Calculated properties

| formula | space group | system | method | remark | result | expt. |
|---|---|---|---|---|---|---|
| lutetium-doped zinc blende AlN, 4.17 at.% on the cation sublattice | - | 0 GPa, Al46Lu2N48 quasirandom supercell, single configuration | r²SCAN+rVV10 | not checked against measurements | total energy relative to the wurtzite structure 54.2 meV per formula unit | - |
| hydroxylated α-cristobalite SiO2(101) (4.9 OH/nm², single silanols) | - | etch step (*O)3SiBr + HF(g) + H2O(g) → (*O)3SiF + HBr(g) + H2O(g) (HF replacing Br, with H2O as the proton's relay), simulation cell of 1.63 nm² | r²SCAN+rVV10 | the saddle covers only part of the step | change in zero-point energy from the adsorbed reactant to the transition state 0.03 eV; ZPE correction to the transition-state energy relative to the separated reactants 0.21 eV | - |
| titanium disilicide | #70 | substitutional hafnium on the silicon site | r2SCAN | not checked against measurements | solution energy of Hf relative to bulk Hf and bulk Si 1.33 eV | - |
| [Cu(H2O)6]²⁺ + C2H3N4⁻ = [Cu(C2H4N4)(OH)(H2O)3]⁺ + 2 H2O (aqueous) | - | ligand, in any protonation state: 3-amino-1,2,4-triazole | ωB97M-V/SMD//B3LYP-D4 with 12 explicit outer waters | this method missed its lab check; the method's mean absolute error on like measurements is 1.8 log units | log10 of the complex formation constant at 25 °C 9.0; ΔrG° at 25 °C -51.3 kJ/mol | - |
| Σ43 (335)[1-10] symmetric tilt grain boundary in diamond-cubic C | - | - | PBEsol | from thin grains and few k-points, so it can be tenths of an eV off | highest occupied level relative to the bulk valence band maximum -0.26 eV; lowest unoccupied level minus the bulk CBM -0.30 eV | - |
| interstitial Na atom in porous organosilicate glass (SiCOH) with two methyls per three Si atoms | - | most stable site in each amorphous cell, cell-averaged | HSE06 on r²SCAN geometries | not checked against measurements; the glass is a bond-switching model | charge-state transition level (+1/0) referenced to the VBM 5.88 eV | - |
| gas-phase dissociative ionization e⁻ + ZnEt(iBu) → Zn(iBu) + C2H5⁺ + 2 e⁻ | - | - | r²SCAN-D4//ωB97X-D3(BJ) | not checked against measurements | minimum energy thermochemically required for the reaction at 0 K 10.87 eV | - |
| unsupported (0001) nanosheet of 7 cation layers taken from the wurtzite polymorph of AlN (P6_3mc) | - | clean slab | r²SCAN+rVV10 | not checked against measurements; it may have no barrier to the lower form; only metastable | d_1,2 (cation layers numbered from the P+ surface) 2.495 angstrom; d_2,3 (cation layers numbered from the P+ surface) 2.450 angstrom; d_3,4 (cation layers numbered from the P+ surface) 2.448 angstrom; d_4,5 (cation layers numbered from the P+ surface) 2.448 angstrom; d_5,6 (cation layers numbered from the P+ surface) 2.453 angstrom; d_6,7 (cation layers numbered from the P+ surface) 2.447 angstrom | - |
| amorphous InGaZnO4 of low density (5.53 g/cm³) | - | O atom (bonded to 2 In and 1 Zn; 3.18 Å from the defect) at interstitial H (charge +1; as a hydroxyl; nearest metals Zn at 2.3 Å, Ga at 2.5 Å, In at 2.6 Å, Zn at 2.8 Å and In at 2.9 Å) | r2SCAN | such values missed their lab check; a learned potential made the glass | ¹⁷O QCC (C_Q) 4.66 MHz; ηQ 0.83 | - |
| otherwise H-passivated (110) surface of Si | - | band of the Si-H stretch of SiH bonded to three Si (3 modes per cell) at the reacting site after the step PH3(g) → PH2* + H* (at two bonded surface atoms (bare Si and bare Si)), in-plane cell area of 1.3 nm² | PBEsol | the product may have lower forms | intensity-weighted band centre (harmonic) 2078 cm^-1 | - |
| CH3N(CH3)CH2C(CH3)O on Ni-terminated δ-Ni2Si(100), axes b < a < c | - | - | rev-vdW-DF2 | this method missed its lab check | adsorption energy E_ads (negative = bound) -2.02 eV; formation energy relative to CH4(g), H2O(g), NH3(g) and H2(g) 3.40 eV | - |
| reaction Al(dmap)Cl2* → AlCl2* + dmap* on Al/Ni-terminated NiAl(110) | - | dmap: 1-dimethylamino-2-propoxide | rev-vdW-DF2 | this method missed its lab check; an adsorbate has partly split; DFT didn't follow the whole path | intrinsic activation energy of the surface step, from the adsorbed reactant 1.25 eV | - |
| Pca2₁ Hf0.5Zr0.5O2 with 6.25% Ti on the cation sites | - | fully relaxed at zero stress, one Hf15Zr15Ti2O64 special quasirandom structure, uniform switching path that exchanges the polar and spacer layers | LDA | the same calculation in r2SCAN+rVV10 missed its lab check; another path to the same state is lower; real films switch at far lower fields | theoretical intrinsic coercivity from the steepest slope of the polarization-reversal path, forward 17.9 MV/cm; intrinsic coercive field from the maximum slope of the switching path, backward 18.5 MV/cm | - |
| the aqueous cleavage of the Si-O bond of SiF3-OSi(OH)3 (a cluster model of SiO2) by HO2⁻ (keeping its O-O bond) | - | 3 further explicit waters, etchant at 1 mol/L, associative path | ωB97M-V/SMD//B3LYP-D4 | this method missed its lab check; the change with temperature is unreliable | ΔG‡ at 80 °C (maximum rise in G from the reactants or any prior on- or off-path minimum) 60.8 kJ/mol; base-10 logarithm of the per-bond Eyring rate in s⁻¹ at 80 °C and an etchant concentration of 1 mol L⁻¹ 3.9 | - |
| splitting of Si(OH)2F-OSiH3 (model cluster for SiO2) at its Si–O bond by aqueous HF with two etchant molecules taking part | - | 3 additional explicit water molecules, 1 M preassociated etchant, associative pathway | ωB97M-V/SMD//B3LYP-D4 | this method missed its lab check | ΔG‡(25 °C, largest rise from reactants or any earlier minimum) 46.9 kJ/mol; lg(k/s⁻¹) per bond from Eyring theory at 25 °C and c(preassociated etchant) = 1 mol/L 4.6 | - |
| gas-phase ion-pair formation e⁻ + BuPO3H2 → CH3CH2CH2CH2P(O)OH⁺ + OH⁻ + e⁻ | - | parent molecule: butylphosphonic acid | r²SCAN-D4//ωB97X-D3(BJ) | not checked against measurements | minimum energy thermochemically required for the reaction at 0 K 10.33 eV | - |
| bcc Mo Σ3(110) twist GB with W solute | - | solute coverage 1.19 atoms/nm² | PBEsol | the same calculation in r2SCAN missed its lab check; the solute's site lies off the boundary plane | lowest segregation energy E_seg,min with respect to the most stable solute site in bulk Mo (negative if bound) 0.01 eV | - |
| reaction of adsorbed Si3H8 with adsorbed Cl to give adsorbed SiH3SiH2SiH2 and HCl on the Si-terminated hexagonal MoSi2(10-11) surface | - | - | r²SCAN+rVV10//rev-vdW-DF2 | not checked against measurements; a bond is so stretched that an adsorbate may be little more than its pieces | reaction energy E_rxn, non-interacting separate adsorbates 0.26 eV | - |
| Si22C22O33H66 model of organosilicate glass (SiCOH) with a methyl-to-silicon ratio of 1 | - | one NH3 molecule | transition-state theory on rev-vdW-DF2 on r²SCAN+rVV10 geometries | not checked against measurements; the glass is a bond-switching model; uncertain by an order of magnitude or more; a real film may be far more permeable; in some cells what the saddle joins is unconfirmed, or the barrier is only a lower bound for its path, or a lower path may be missing, or one of the path's saddles is unconfirmed, so the barrier may be too low, or the top is approximate, as no saddle converged, or the gas only turns or shifts at the saddle | log10 permeability in mol/(m s Pa) at 25 °C (dilute-gas limit, median of 5 cells) -17.0; log10 permeability in mol/(m s Pa) at 200 °C (dilute-gas limit, median of 5 cells) -16.2; log10 permeability in mol/(m s Pa) at 400 °C (dilute-gas limit, median of 5 cells) -15.7 | - |
| gas-phase dissociative ionization e⁻ + AsHMe2 → AsMe2 + H⁺ + 2 e⁻ | - | - | CCSD(T)//ωB97X-D3(BJ) | not checked against measurements | minimum energy thermochemically required for the reaction at 0 K 16.66 eV | - |
| germanium | #227 | 90° Shockley partial dislocation with an H interstitial, Burgers vector 1/6⟨112⟩, line along ⟨110⟩, glide plane (111), core structure: glide set, with the double-period reconstruction, one defect per 16.1 Å of line | HSE06 on r²SCAN geometries | the same calculation in r2SCAN missed its lab check in Si; an electronic state is unsure | segregation energy from the bulk (charge state +1) to the dislocation core (charge state -1), Fermi level at mid-gap, sign chosen so that positive means attraction 0.59 eV; defect–dislocation binding energy for q = +1, positive for attraction 0.45 eV; defect–dislocation binding energy for q = -1, positive for attraction 0.76 eV | - |
| beta-gallium sesquioxide | - | titanium–vacancy complex (Ti_Ga–V_Ga), in the lowest-energy configuration along its migration path | PBEsol | not checked against measurements | lowest principal elastic dipole moment at charge -2 and EF = Ev (positive sign: defect expands the lattice) -7.2 eV; elastic dipole P_mid (intermediate eigenvalue, positive for outward expansion of the crystal), charge -2, EF = VBM 4.8 eV; maximum principal elastic dipole, charge -2, EF − E_VBM = 0 (positive for expansion) 8.8 eV | - |
| Ce-doped tetragonal ZrO2 (P42/nmc) with 9.38% of the cation sites substituted | - | 0 GPa, Zr29Ce3O64 quasirandom supercell, single configuration | r2SCAN | the same calculation in r2SCAN+rVV10 missed its lab check | ΔE vs. Pca2_1 13.7 meV per formula unit | - |
| tetragonal (P42/nmc) Hf0.5Zr0.5O2 with Gd on 6.25% of the cation sites and compensating vacancies on 1.56% of the O sites | - | stress-free, one quasi-random Hf15Zr15Gd2O63 cell | r²SCAN+rVV10 | the tetragonal cell is distorted, and is tetragonal only on average; the atoms moved further after the cell was relaxed, which leaves some stress | Gd effective coordination number 7.8; average bond distance of Gd to its bonded neighbors 2.352 angstrom; Hf effective coordination number 6.4; average bond distance of Hf to its bonded neighbors 2.124 angstrom; Zr effective coordination number 6.8; average bond distance of Zr to its bonded neighbors 2.159 angstrom | - |
| anatase titanium(IV) oxide | #141 | substitutional arsenic on the titanium site | r2SCAN | - | nearest-neighbour As–O distance, charge state +1 1.83 angstrom; off-center displacement of As (charge state +1) 0.00 angstrom | - |
| bare (111) facet of bixbyite-structured Y2O3 | - | reaction Y* + 3 H(Me2amd)(g) → Y vacancy holding 3 H + Y(Me2amd)3(g) (Me2amd = N,N'-dimethylacetamidinate) at a top Y atom (originally bonded to 5 O), surface area of 1.94 nm² per cell | r²SCAN+rVV10 | this method missed its lab check on which materials etch | overall reaction energy per removed atom 0.78 eV | - |
| metallic silver | - | - | r2SCAN | - | lattice parameter along the a axis 4.105 angstrom | a = 4.086 Å (298 K) |
| amorphous Si3N4 with 4.3 NH2 and 4.3 NH per nm² versus amorphous SiO2 with 4.1 OH per nm² | - | initial uptake of MoOF4 with no inhibitor, precursor at 10 Pa | transition-state theory on r²SCAN+rVV10 (no better than guessing on published processes) | this method missed its lab check on sticking probabilities; first steps on ideal surfaces, not a film's selectivity; one patch of a glass that a learned potential made; the slab has a lower form; this approach missed its lab check on selectivity | log10 of the Si3N4/SiO2 uptake rate ratio at 250 °C 0.0; log10 of the Si3N4/SiO2 uptake rate ratio at 400 °C 0.5; log10 of the Si3N4/SiO2 uptake rate ratio at 550 °C 1.0 | - |
| two-atom system of uncharged Rb and Pb in free space | - | zero of energy at infinitely separated atoms, lowest electronic state obtained | scalar-relativistic MP2 | not checked against measurements | E_int at R = 1 Å 279.9 eV | - |
| 4H-carborundum | #186 | platinum interstitial, total magnetic moment 0 μB for q = +2 and 1 μB for q = +1 | DD-r²SCAN | such barriers missed their lab check, and real ones can be far lower | Marcus barrier for valence-band hole capture by the +1 charge state 0.01 eV | - |
| lone Pt adatom on a single pseudomorphic Pt layer supported on Ir(111) | - | - | PBEsol | the same calculation in r2SCAN+rVV10 missed its lab check on metal adatoms; the added element's arrangement is assumed | atomic adsorption energy with respect to the isolated atom (negative means binding) -4.744 eV | - |
| zinc-blende Si0.5Ge0.5 | - | iron interstitial, an ordered alloy, charge 0, spin 1, about Td symmetry, nucleus: Ge with 4 Si at 2.39 to 2.42 Å and 1 Fe at 2.80 Å, 2.8 Å from the atom with the most spin, mean of 6 alike | HSE06 | - | spin-up minus spin-down electron count in the atom's Voronoi cell -0.036 electrons; integrated s spin density inside the atomic PAW sphere 0.002 electrons; p-orbital spin population in the atom's PAW sphere -0.017 electrons; d-orbital spin population in the atom's PAW sphere 0.001 electrons | - |